Calculated properties

Calculations on the second intermediate in the aqueous cleavage of the In-O bond of In(OH)2(H2O)-OSi(OH)3 (a cluster model of a silicate of In) by HF (3 further explicit waters, etchant at 1 mol/L, a path on which the metal first binds the new group; at this point: with the bond whole and a new group other than water on the metal) with B3LYP-D4/C-PCM yield a In-O distance (bond to the leaving group) of 2.379 Å, a In-F distance (new bond) of 2.082 Å and an angle between the new bond and the bond to the leaving group of 179 degrees. Calculations on the first transition state in the aqueous cleavage of the In-O bond of In(OH)2(H2O)-OIn(OH)2(H2O) (a cluster model of In2O3) by acetic acid (3 further explicit waters, etchant at 1 mol/L, a path on which the metal first binds the new group; at this point: In-O forms) with B3LYP-D4/C-PCM yield a In-O distance (bond to the leaving group) of 2.138 Å, a magnitude of the imaginary frequency of 55 cm-1, a In-O distance (forming bond) of 2.816 Å and an angle between the forming bond and the bond to the leaving group of 62 degrees.